LiRhIn₂ (space group Fm-3m, no. 225)
functional: GGA-PBEsol
crystal density: 8.481 g cm⁻³
average nearest-neighbour interatomic distance: 2.784 Å
unit-cell edge length a: 6.430 Å
average nearest-neighbor distance at the 8-coordinate Rh site: 2.784 Å

Li₄Co₄PAs₃ (space group Amm2, no. 38)
functional: MACE-MPA-0 (machine-learned potential)
Voigt–Reuss–Hill shear modulus: 34.57 GPa
modulus of elasticity (Hill average): 87.49 GPa

ordered ZnSe₀.₅Te₀.₅ (space group R3m, no. 160), uniaxially strained by +2% along [0001], zero transverse strain
functional: GGA-PBEsol
remark: without LO-TO splitting
highest-frequency Γ mode without LO–TO splitting: 202 cm⁻¹

Mo₃RuNi₂Si₃ (space group P3m1, no. 156), (0001) biaxial strain, ε = +1%
functional: GGA-PBE
total energy per atom referenced to zero strain: 2.860 meV per atom
average in-plane normal stress (+ tensile, − compressive): 3.200 GPa

Sr₂HfZrO₆ (space group I4/m, no. 87)
functional: HSE06@PBE
calculated energy band gap: 5.7 eV

WMo₂ReS₈, freestanding sheet, -2.4% in-plane biaxial strain
functional: PET-OMAD-S (machine-learned potential)
total energy per atom referenced to zero strain: 16.25 meV per atom
avg. in-plane σ2D (tension > 0): -4.073 N/m

NaCrSe₂ (space group R-3m, no. 166)
functional: LDA
maximum atom-resolved spin moment: 2.931 μ_B
experimental value: ordered moment 2.3 μB (for Cr, neutron diffraction)

HfZrTi2N4 (space group R3m)
functional: r²SCAN
electronic DOS in a window of about ±0.2 eV centered on the Fermi energy: 0.341 states/eV per atom